{"formula": "N40O20Si40 glass", "case": "S substituting for N", "xc": "HSE06", "remark": "this method failed its lab check in oxides; a learned potential made the glass", "site-to-site standard deviation of the ε(+1/0) transition level relative to the valence band maximum [eV]": 0.27, "site-to-site standard deviation of the ε(0/-1) transition level relative to the valence band maximum [eV]": 0.78, "site-to-site standard deviation of the ε(+1/-1) transition level relative to the valence band maximum [eV]": 0.34}